{"formula": "defect complex of an oxygen vacancy and an added sulfur atom near the a-Al2O3/a-InGa3Zn2O8 heterointerface", "case": "0.3 Å from interface 1 on the amorphous InGa3Zn2O8 side", "xc": "HSE06", "remark": "one site in one model; includes a wider rearrangement of the stack; a lower structure may be missing; the passivant doesn't stay bonded at the defect; an unsure charge correction; its depth differs with its charge; not checked against measurements", "dissociation energy for release of a free S atom, E_F = E_VBM of a-InGa3Zn2O8 [eV]": 10.00, "energy released on binding a free S atom, with the Fermi level at mid-gap of amorphous InGa3Zn2O8 [eV]": 4.27}